First-principles data

Al2SbAs [P-4m2] was studied in DFT (PBEsol), where its hole mass (harmonic mean over directions) equals 0.185 m_e, its shear modulus (Hill average) equals 33.18 GPa, its Young's modulus (Hill average) equals 84.39 GPa, its elastic constant C11 equals 112.5 GPa and its elastic constant C12 equals 26.22 GPa.
orthorhombic ordered Sn0.5Si0.5O2 [F222] (-3% biaxial strain in the (001) plane) was studied in DFT (PBE) (remark: doubtful), where its hole mass (harmonic mean over directions) equals 2.672 m_e.
Within DFT (PBE), TlGaSeTe [Fmmm] (-1% uniaxial strain along [100]) is found to have a hole mass (harmonic mean over directions) of 0.504 m_e, an energy relative to the unstrained cell of 0.626 meV/atom and a uniaxial stress, positive in tension of -0.627 GPa.
monoclinic ordered Hf0.25Ti0.75O2 [P2] (+3% biaxial strain in the (001) plane, other dimensions held) was studied in GFN1-xTB (tight binding), where its hole mass (harmonic mean over directions) equals 1.189 m_e, its energy relative to the unstrained cell equals 12.83 meV/atom and its mean in-plane stress, positive in tension equals 6.537 GPa.
Within DFT-LDA, hexagonal Ca2H3PO6 [P-62m] (remark: doubtful) is found to have a hole mass (harmonic mean over directions) of 1.202 m_e.
Within rev-vdW-DF2, tetragonal MgPbO2 [P4mm] is found to have a hole mass (harmonic mean over directions) of 1.364 m_e.
Within DFT (PBEsol), Al4HfGeSi2O14 [Cm] (remark: doubtful) is found to have a hole mass (harmonic mean over directions) of 2.994 m_e.
Within DFT (PBEsol), YSc2InN4 [P1] is found to have a hole mass (harmonic mean over directions) of 0.380 m_e.
Within rSCAN, fluorite cadmium fluoride [Fm-3m] (at 8 GPa) is found to have a hole mass (harmonic mean over directions) of 2.749 m_e.
tetragonal ordered Rb0.5Na0.5PbCl3 [P4/mmm] was studied in PBE+D3, where its hole mass (harmonic mean over directions) equals 0.229 m_e.
Within SCAN, orthorhombic Ta2O5 (tantalum pentoxide) [Cmmm] is found to have a hole mass (harmonic mean over directions) of 2.109 m_e.
Within DFT (PBEsol), hexagonal lanthanum oxysulfide [P-3m1] is found to have a hole mass (harmonic mean over directions) of 1.546 m_e.